With HSE06, we obtain for trigonal Y2CF2 [P-3m1] a calculated electronic band gap of 1.95 eV.

Calculations on tetragonal CuGaGeS4 [I-4] with r²SCAN yield a phonon frequency with the largest IR intensity of 314 cm-1, an integrated intensity of the strongest infrared band of 728 km/mol per formula unit, a ΣI_IR/V (all modes) of 12.78 km/mol per Å³, a relative contribution of the strongest band to the total infrared intensity of 41 % and a highest zone-centre vibrational wavenumber excluding the longitudinal-optical (LO) shift of 396 cm-1.

With r²SCAN, we obtain for double perovskite strontium yttrium tantalate (remark: without LO-TO splitting) a highest optical phonon frequency at Γ of 800 cm-1.

With r²SCAN, we obtain for the (123) facet of tetragonal ordered HgSn0.5Si0.5P2 [I-4] a surface energy σ of 0.68 J m-2.

Calculations on orthorhombic Cu2PSe3 [Imm2] with r²SCAN yield a ρ of 5.33 g cm⁻³, an energy relative to competing phases of 45 meV per atom, a cohesive energy per atom of 3.28 eV atom⁻¹ and a total DOS at the Fermi energy of 0.26 per eV per atom.

Calculations on monoclinic Mg2CdTe3 [Cc] with DD-r2SCANH with spin-orbit coupling yield an offset of the lowest direct gap above the band gap computed with DD-r²SCANH of 0.00 eV.

Calculations on cubic V6RhSi [Pm-3] with r2SCAN+rVV10 yield a modulus of rigidity (G) of 107 GPa and a Young modulus of 276 GPa.

Calculations on famatinite Cu3SbS4 [I-42m] (start: r²SCAN) with G0W0@r2SCAN yield an inelastic lifetime τ of 2 eV electrons in the G0W0 approximation of 8.9 fs, an inelastic mean free path (IMFP) of 2 eV electrons from G₀W₀ of 2.88 nm, a G0W0 quasiparticle lifetime of holes 2 eV below the Fermi level of 2.9 fs, a hot-hole inelastic mean free path λh at 2 eV from one-shot GW of 0.3 nm and an inelastic mean free path (IMFP) of 5 eV electrons from G₀W₀ of 1.3 nm.